IrAl in Pm-3m, #221, Ti randomly substituted for Al, concentration 6% on the aluminum sublattice, 2.8 per 100 sites overall
functional: PBEsol
density of states at the Fermi level: 0.29 states/(eV atom)

IrSi in Pnma, #62, unsupported (101) film with a thickness of 1.25 nm, made, 18 atomic layers thick, Ir surface and Si subsurface layers on each side, 0.21 Å apart before relaxation
functional: PBEsol on rescaled r2SCAN geometries
remark: functionals differ widely on its moments
density of states at the Fermi level: 0.480 states/(eV atom)

Ru in P63/mmc, #194, Sn randomly substituted for Ru, c = 12.0/100 per lattice site
functional: PBEsol
density of states at the Fermi level: 0.87 states/(eV atom)

TiAl in P4/mmm, #123, unsupported (111) film with a thickness of 1.16 nm, made, 5 atomic layers thick, indices refer to the four-atom unit cell
functional: RPBE on rescaled r2SCAN geometries
density of states at the Fermi level: 0.829 states/(eV atom)

Al3Ir in P63/mmc, #194, free-standing wire, 0.56 nm across and running along [10-10],, wire stoichiometry Al9Ir3, 12 atoms in the 1D unit cell
functional: RPBE on rescaled r2SCAN geometries
remark: partly reconstructed from the ideal cut
Fermi-level density of states D(EF) after broadening (EF lying in the energy gap): 0.237 states/(eV atom)

Al3Sc in Pm-3m, #221, Mo randomly substituted for Sc, concentration 23% on the scandium sublattice, 5.8 per 100 sites overall
functional: r2SCAN on PBEsol geometries
density of states at the Fermi level: 0.37 states/(eV atom)

Al in Fm-3m, #225, Pt randomly substituted for Al, c = 2.9/100 per lattice site
functional: r2SCAN on PBEsol geometries
density of states at the Fermi level: 0.36 states/(eV atom)

MoP in P-6m2, free-standing 3.02 nm thick (0001) film, 19 atomic layers, both faces Mo-terminated, with 5.5 H atoms/nm² adsorbed in an ordered layer on the top face
functional: RPBE on rescaled r2SCAN geometries
electronic density of states D(EF) per atom of the conducting material: 0.555 states/(eV atom)

TaSi2 in P6222, #180, unsupported (0001) film with a thickness of 0.66 nm, made, 3-layer slab
functional: r2SCAN
density of states at the Fermi level: 0.956 states/(eV atom)

Pt2Si in I4/mmm, #139, unsupported (101) film with a thickness of 2.96 nm, made, 27 atomic layers thick, Pt surface and Si subsurface layers on each side, 0.82 Å apart before relaxation
functional: PBEsol + non-self-consistent spin-orbit coupling on rescaled r2SCAN geometries
density of states at the Fermi level: 0.282 states/(eV atom)

Ru2Al3 in I4/mmm, antisite disorder, long-range order parameter 0.00, where 1 is ordered and 0 random, begun with parallel moments
functional: r2SCAN on PBEsol geometries
remark: the lattice partly rebuilt itself on relaxing; a cell changed shape, which a film might not allow; this functional tends to overestimate metals' moments; relaxed without spin
density of states at the Fermi level: 0.50 states/(eV atom)
excess energy per atom over the defect-free crystal: 0.358 eV atom⁻¹

CoAl in Pm-3m, #221, site-exchange disorder, Bragg–Williams order parameter 0.75, with 1 for perfect order and 0 for complete disorder, initialized ferromagnetically
functional: r2SCAN on PBEsol geometries
remark: from only two cells; this functional tends to overestimate metals' moments
density of states at the Fermi level: 0.38 states/(eV atom)
excess energy per atom over the defect-free crystal: 0.156 eV atom⁻¹

NiSi in Pnma, #62, S randomly substituted for Si, concentration 6% on the silicon sublattice, 3.1 per 100 sites overall
functional: r2SCAN on PBEsol geometries
density of states at the Fermi level: 0.30 states/(eV atom)